Computed values

orthorhombic Rh-Ag-Cu-Al compound Rh3AgCu2Al2 in Pmmm, +0.8% uniaxial deformation along [010] / PBEsol / atomic volume 13.3 Å^3/atom
cubic indium chromium nickel selenide InCr4NiSe8 in F-43m, +2.25% uniaxial deformation along [001] / MACE-MPA-0 (machine-learned potential) / E_strain 1.626 meV/atom / uniaxial stress (tension positive) 1.120 GPa
trigonal B4P2BiSb in P3m1 / PBEsol / atomic volume 15.1 Å^3/atom
rhombohedral Ru-Ag-Cu compound Ru2AgCu4 in R3m, +0.75% equibiaxial strain in (0001) / PBEsol / calculated energy gap 0.00 eV